{"compound": "ZrO2:Y (Pca2₁, 18.8% cation-site substitution, 4.69% of O sites vacant for charge balance)", "system": "stress-free, one quasi-random Zr26Y6O61 cell", "method": "HSE06", "remark": "not checked against measurements; the polar phase is strongly distorted; a more distorted form of the stress-free polar phase is lower", "lattice parameter a [Å]": 5.243, "b [Å]": 5.123, "c-axis length [Å]": 5.160}